Calculated properties

At the HSE06+D3 level, FeNb<sub>2</sub>S<sub>6</sub> [Cm, #8] shows a calculated energy gap of 1.86 eV.

According to HSE06, the (100) surface of MgNi2Si2 [I4/mmm] (5.7 Å film) has a calculated energy gap of 0.00 eV.